a-In-Zn-O (cation ratio In:Zn = 1:2), Zn atom (bonded to 4 O; 2.69 Å from the defect) at an O vacancy with two H 4.3 Å away (charge 0; as two H on metals; the missing O was bonded to 4 In; the metals nearest to the vacant site are In at 2.2 Å, In at 2.7 Å, In at 2.7 Å, In at 2.9 Å and Zn at 3.0 Å) by DFT-r2SCAN (remark: not checked against measurements; a learned potential made the glass; includes a lasting rearrangement of the glass; with the core hole its sign may differ) -> Zn 1s binding energy shift in the initial-state approximation, relative to the Zn mean in the pristine film 0.33 eV, Zn 1s binding energy shift in the initial-state approximation, relative to the same atom without the defect -0.15 eV
amorphous In-Ga-Zn oxide (In:Ga:Zn = 5:1:6), Zn atom (bonded to 4 O; 3.75 Å from the defect) at an O vacancy with one H 3.2 Å away (charge -1; as H on metal; the missing O was bonded to 1 In, 1 Ga and 1 Zn; the metals nearest to the vacant site are In at 1.7 Å, In at 2.0 Å, In at 2.3 Å, Zn at 2.3 Å and Zn at 3.7 Å) by DFT-r2SCAN (remark: not checked against measurements; a learned potential made the glass; the structure isn't a minimum in HSE06; metals trap two of the electrons, and in HSE06 such forms are almost never as stable as charge +1; without the cell's charged background, about 0.2 eV higher per unit of positive charge; with the core hole its sign may differ) -> Zn 1s binding energy shift in the initial-state approximation, relative to the Zn mean in the pristine film 0.05 eV, Zn 1s binding energy shift in the initial-state approximation, relative to the same atom without the defect -0.12 eV
a-In-Zn-O (cation ratio In:Zn = 1:3), Zn atom (neighbours O at 1.94, 1.96 and 1.97 Å; H at 1.69 Å; nearest metal Zn at 2.66 Å; 1.69 Å from the defect) at an O vacancy holding two H (charge 0; as two H on metals; the missing O was bonded to 1 In and 3 Zn; nearest metals In at 2.0 Å, Zn at 2.1 Å, Zn at 2.1 Å, Zn at 2.3 Å and In at 3.3 Å) by DFT-r2SCAN (remark: not checked against measurements; a learned potential made the glass; with the core hole its sign may differ) -> Zn 1s binding energy shift in the initial-state approximation, relative to the Zn mean in the pristine film 0.03 eV, Zn 1s binding energy shift in the initial-state approximation, relative to the same atom without the defect 0.24 eV
In-Ga-Zn oxide (amorphous, 1:3:6 metal atomic ratio), Zn atom (bonded to 4 O; 3.97 Å from the defect) at interstitial H (charge +1; as a hydroxyl; nearest metals Zn at 2.5 Å, Zn at 2.5 Å, Zn at 2.6 Å, Ga at 3.1 Å and In at 3.6 Å) by DFT-r2SCAN (remark: not checked against measurements; a learned potential made the glass; includes a lasting rearrangement of the glass; without the cell's charged background, about 0.2 eV higher per unit of positive charge; with the core hole its sign may differ) -> Zn 1s binding energy shift in the initial-state approximation, relative to the Zn mean in the pristine film -0.12 eV, Zn 1s binding energy shift in the initial-state approximation, relative to the same atom without the defect -0.13 eV
a-Ga-Zn-O (cation ratio Ga:Zn = 2:1), Zn atom (bonded to 5 O; 3.01 Å from the defect) at interstitial H (charge -1; as a hydroxyl; nearest metals Ga at 2.4 Å, Ga at 2.5 Å, Ga at 2.6 Å, Ga at 2.8 Å and Zn at 3.0 Å) by DFT-r2SCAN (remark: not checked against measurements; a learned potential made the glass; metals trap two of the electrons; includes a lasting rearrangement of the glass; without the cell's charged background, about 0.2 eV higher per unit of positive charge; with the core hole its sign may differ) -> Zn 1s binding energy shift in the initial-state approximation, relative to the Zn mean in the pristine film -0.55 eV, Zn 1s binding energy shift in the initial-state approximation, relative to the same atom without the defect 0.12 eV
a-In-Zn-O (cation ratio In:Zn = 2:1), Zn atom (bonded to 4 O; 3.66 Å from the defect) at an O vacancy holding two H (charge 0; as two H on metals; the missing O was bonded to 4 In; nearest metals In at 1.7 Å, In at 2.4 Å, In at 2.4 Å, In at 2.8 Å and Zn at 3.7 Å) by DFT-r2SCAN (remark: not checked against measurements; a learned potential made the glass; includes a lasting rearrangement of the glass; with the core hole its sign may differ) -> Zn 1s binding energy shift in the initial-state approximation, relative to the Zn mean in the pristine film 0.21 eV, Zn 1s binding energy shift in the initial-state approximation, relative to the same atom without the defect 0.31 eV
amorphous In-Ga-Zn oxide (In:Ga:Zn = 3:1:2), Zn atom (bonded to 4 O; 3.31 Å from the defect) at an O vacancy with one H 4.4 Å away (charge -1; as H on metal; the missing O was bonded to 3 In; the metals nearest to the vacant site are In at 1.5 Å, In at 2.2 Å, Ga at 2.5 Å, In at 2.7 Å and In at 3.5 Å) by DFT-r2SCAN (remark: not checked against measurements; a learned potential made the glass; it may ionize in a larger cell; metals trap two of the electrons, and in HSE06 such forms are almost never as stable as charge +1; includes a lasting rearrangement of the glass; without the cell's charged background, about 0.2 eV higher per unit of positive charge; with the core hole its sign may differ) -> Zn 1s binding energy shift in the initial-state approximation, relative to the Zn mean in the pristine film 0.21 eV, Zn 1s binding energy shift in the initial-state approximation, relative to the same atom without the defect 0.00 eV
amorphous Ga-Zn oxide (Ga:Zn = 1:1), Zn atom (bonded to 4 O; 3.81 Å from the defect) at an O vacancy (charge +2; the missing O was bonded to 2 Ga and 1 Zn; nearest metals Zn at 2.0 Å, Ga at 2.2 Å, Ga at 2.9 Å, Zn at 3.3 Å and Ga at 3.5 Å) by DFT-r2SCAN (remark: not checked against measurements; a learned potential made the glass; without the cell's charged background, about 0.2 eV higher per unit of positive charge; with the core hole its sign may differ) -> Zn 1s binding energy shift in the initial-state approximation, relative to the Zn mean in the pristine film 0.05 eV, Zn 1s binding energy shift in the initial-state approximation, relative to the same atom without the defect 0.06 eV